NbN [P-6m2], Al migration by the interstitial mechanism by PBEsol on r²SCAN geometries (remark: not checked against measurements) -> migration barrier (within the (001) plane) 3.02 eV, upper bound on the migration barrier (in all three dimensions) 3.96 eV, solution energy at the highest saddle (against bulk Al) 10.85 eV
Al vacancy on the Al/Zr-terminated (001) surface of CrB-type ZrAl, ideal cut by RPBE (remark: the same calculation in r2SCAN missed its lab check on pure metals' adatoms; this ideal face wouldn't be stable in equilibrium) -> migration barrier (along [100]) 0.86 eV, activation energy of diffusion, formation plus migration (along [100], stoichiometric crystal at 300 °C) 1.44 eV
lone rhodium atom adsorbed on the (331) plane of its own fcc crystal (Rh), in a larger cell of 180 sites, ideal cut by RPBE (remark: the same calculation in r2SCAN missed its lab check) -> migration barrier (along [-110]) 0.57 eV
single Mo adatom on the Al-terminated C2/m Al8Mo3(100) surface, ideal cut, lowest-energy termination, cell with β = 101° by RPBE (remark: the same calculation in r2SCAN missed its lab check on pure metals' adatoms; its lowest form is Mo on Al's site plus Al adatom; a lower path may exist; uses lower magnetic states in which it wasn't relaxed) -> migration barrier (across [0-10]) 2.37 eV, activation energy of diffusion, formation plus migration (across [0-10], stoichiometric crystal at 300 °C) 3.38 eV, migration barrier counted from the lowest metastable state on its path (across [0-10]) 2.25 eV, saddle-point energy relative to the unreconstructed defect (across [0-10]) 2.13 eV
diffusion of the interstitial O along the Σ3 (112)[1-10] symmetric tilt grain boundary in CsCl-type NiAl by r²SCAN (remark: not checked against measurements) -> migration barrier (along [1-10]) 0.82 eV, migration barrier (along [11-1]) 1.08 eV, migration barrier in the easiest direction minus the bulk's 0.76 eV, migration barrier in the easiest direction minus the bulk's, plus the segregation energy -0.31 eV
C54-titanium disilicide, vacancy-assisted diffusion of substitutional Au on Ti sites, path: the lowest for long-range travel along one line by GGA-PBEsol (remark: not checked against measurements) -> migration barrier 4.41 eV
monoclinic hafnium oxide, Al hopping between interstitial positions, path: the lowest for long-range travel within one plane, charge +3 by HSE (remark: not checked against measurements) -> migration barrier 2.45 eV, migration volume (positive if pressure raises the barrier) 1.6 Å³, slope of the migration barrier with tensile biaxial strain in the (001) plane -89 meV/%, slope of the migration barrier with tensile strain under uniaxial stress along [100] 65 meV/%
the Ni adatom on Al-terminated D513 Ni2Al3(0001), ideal cut, lowest-energy termination by r²SCAN (remark: this method missed its lab check on pure metals' adatoms; this ideal face wouldn't be stable in equilibrium) -> migration barrier 1.59 eV, activation energy of diffusion, formation plus migration (stoichiometric crystal at 300 °C) 2.37 eV
InGaZnO4 [P2/m], Cr migration by the interstitial mechanism, with its cations ordered, path: the lowest for long-range travel along one line, charge +3 by GGA-PBEsol (remark: depends on the cell's size; not checked against measurements) -> migration barrier 0.95 eV
diffusion of the Al self-interstitial along the Σ5 (310)[001] symmetric tilt grain boundary in CsCl-type RuAl by r²SCAN (remark: not checked against measurements) -> migration barrier (along [001]) 1.71 eV
θ-tantalum nitride, C hopping between interstitial positions, path: the lowest for long-range travel by r²SCAN (remark: not checked against measurements) -> migration barrier 2.66 eV
diamond-cubic germanium [Fd-3m, cubic], Sb hopping between interstitial positions, path: the lowest for long-range travel, charge +1 by GGA-PBEsol -> migration barrier 0.90 eV
tungsten carbide [P-6m2, hexagonal], vacancy-mediated Si diffusion, on W's site, paired with a vacancy of W by RPBE on r²SCAN geometries (remark: not checked against measurements; activation energies built on it missed their lab check) -> migration barrier (within the (001) plane) 3.39 eV, upper bound on the migration barrier (in all three dimensions) 3.98 eV, top of the highest hop in which the guest moves (above the lowest guest-vacancy pair) 0.57 eV
AlAu [P21/m, monoclinic], missing Al atom (v_Al), cell with β = 92° by RPBE (remark: the same calculation in r2SCAN missed its lab check on diffusion in compounds; the path runs obliquely to this direction) -> migration barrier (across (100)) 0.82 eV, activation energy of diffusion, formation plus migration (across (100), stoichiometric crystal at 300 °C) 1.49 eV, migration barrier (across (001)) 0.82 eV, activation energy of diffusion, formation plus migration (across (001), stoichiometric crystal at 300 °C) 1.49 eV
tungsten [Pm-3n, cubic], Cu hopping between interstitial positions by optB86b-vdW on r²SCAN geometries (remark: not checked against measurements; activation energies built on it missed their lab check) -> migration barrier (in all three dimensions) 0.55 eV
Zr adatom on the Si-terminated ZrSi(010) surface (CrB structure), ideal cut, lowest-energy termination by RPBE (remark: the same calculation in r2SCAN missed its lab check on pure metals' adatoms; uses lower magnetic states in which it wasn't relaxed) -> migration barrier (along [001]) 0.22 eV, activation energy of diffusion, formation plus migration (along [001], stoichiometric crystal at 300 °C) 2.84 eV, migration barrier (across [001]) 0.09 eV, activation energy of diffusion, formation plus migration (across [001], stoichiometric crystal at 300 °C) 2.71 eV